First-principles data

β-Si3N4(0001) with 6.0 NH2 and 6.0 NH per nm², surface N atom (bonded to 2 H, and to C of the adsorbate; 1.7 Å above the adsorbate-free surface's top heavy atom) beside reacted MeCHO (turned into C2H6NO (with NH2 from the slab, on Si)), coverage 0.67 per nm² / r2SCAN on r2SCAN+rVV10 geometries (remark: other products may be lower) / Bader effective charge of nitrogen in the ground state -1.20 e / Bader atomic charge q(N) in the core-hole final state, hole charge counted -1.21 e